When the reaction Co(CH2CHCH2)* → Co* + CH2CHCH2* on Co(0001) is calculated with harmonic transition-state theory on r2SCAN+rVV10//rev-vdW-DF2 (remark: the same calculation in rev-vdW-DF2 missed its lab check on barriers; no saddle, as the path falls straight to the products), the base-10 logarithm of the forward reaction rate constant in s⁻¹ at 200 °C is 9.0, the base-10 logarithm of the forward reaction rate constant in s⁻¹ at 300 °C is 9.5, the base-10 logarithm of the forward reaction rate constant in s⁻¹ at 400 °C is 9.9 and the base-10 logarithm of the per-site reverse rate constant in s⁻¹ at 300 °C and unit coverages is 6.1. We ran harmonic transition-state theory on rev-vdW-DF2 on CHNH2* dissociation into NH2* and CH* on Ir(111) (remark: this method missed its lab check on barriers) and found that its base-10 logarithm of the forward reaction rate constant in s⁻¹ at 200 °C is 3.2, its base-10 logarithm of the forward reaction rate constant in s⁻¹ at 300 °C is 5.1, its base-10 logarithm of the forward reaction rate constant in s⁻¹ at 400 °C is 6.5 and its base-10 logarithm of the per-site reverse rate constant in s⁻¹ at 300 °C and unit coverages is 1.7. When the reaction CH3OH* + O* → CH3O* + OH* on the Mo(321) surface is calculated with harmonic transition-state theory on rev-vdW-DF2 (remark: this method missed its lab check on barriers; a lower minimum lies just before the saddle; no saddle was found on the path), the log10 of the forward rate constant in site⁻¹ s⁻¹ at 200 °C and unit coverages is 13.0, the log10 of the forward rate constant in site⁻¹ s⁻¹ at 300 °C and unit coverages is 13.1 and the log10 of the forward rate constant in site⁻¹ s⁻¹ at 400 °C and unit coverages is 13.1. When the reaction CO* → C* + O* on Si-terminated C54-TiSi2(111) precovered with 13.2 Si per nm² (slab cell with a surface area of 1.36 nm²) is calculated with harmonic transition-state theory on optB88-vdW//rev-vdW-DF2 (remark: the same calculation in rev-vdW-DF2 missed its lab check on clean surfaces' barriers; the surface itself rearranges; the search may have missed a lower arrangement of the layer), the base-10 logarithm of the forward reaction rate constant in s⁻¹ at 200 °C is 9.4, the base-10 logarithm of the forward reaction rate constant in s⁻¹ at 300 °C is 10.1, the base-10 logarithm of the forward reaction rate constant in s⁻¹ at 400 °C is 10.6, the base-10 logarithm of the per-site reverse rate constant in s⁻¹ at 300 °C and unit coverages is -2.6 and the base-10 logarithm of the reactive sticking coefficient at 300 °C is -0.1. When *NCCN → *CCN + *N over Rh(111) is calculated with harmonic transition-state theory on RPBE//rev-vdW-DF2, the base-10 logarithm of the forward reaction rate constant in s⁻¹ at 200 °C is 4.9, the base-10 logarithm of the forward reaction rate constant in s⁻¹ at 300 °C is 6.3, the base-10 logarithm of the forward reaction rate constant in s⁻¹ at 400 °C is 7.3 and the base-10 logarithm of the per-site reverse rate constant in s⁻¹ at 300 °C and unit coverages is -1.8. We ran harmonic transition-state theory on RPBE//rev-vdW-DF2 on the elementary step cyclo[CH(CH3)CH2CH2CH2CH2]* → cyclo[C(CH3)CH2CH2CH2CH2]* + H* on the Ru(0001) surface (remark: the reactant is unbound in this method, so this means little) and found that its base-10 logarithm of the forward reaction rate constant in s⁻¹ at 200 °C is 0.5, its base-10 logarithm of the forward reaction rate constant in s⁻¹ at 300 °C is 2.6 and its base-10 logarithm of the forward reaction rate constant in s⁻¹ at 400 °C is 4.0. We ran harmonic transition-state theory on rev-vdW-DF2 on the elementary step *NHN → *NH + *N on the Hf/N-terminated (100) facet of HfN (remark: this method missed its lab check on barriers; the program warned about an electronic state; only an estimate, as no saddle converged) and found that its base-10 logarithm of the forward reaction rate constant in s⁻¹ at 200 °C is 0.8, its base-10 logarithm of the forward reaction rate constant in s⁻¹ at 300 °C is 2.9, its base-10 logarithm of the forward reaction rate constant in s⁻¹ at 400 °C is 4.5 and its base-10 logarithm of the per-site reverse rate constant in s⁻¹ at 300 °C and unit coverages is 4.0. When the reaction CH3CHCH2* → CH3CHCH* + H* on W(110) is calculated with harmonic transition-state theory on RPBE//rev-vdW-DF2, the base-10 logarithm of the forward reaction rate constant in s⁻¹ at 200 °C is 11.0, the base-10 logarithm of the forward reaction rate constant in s⁻¹ at 300 °C is 11.4, the base-10 logarithm of the forward reaction rate constant in s⁻¹ at 400 °C is 11.7, the base-10 logarithm of the per-site reverse rate constant in s⁻¹ at 300 °C and unit coverages is 4.7 and the base-10 logarithm of the reactive sticking coefficient at 300 °C is 0.0.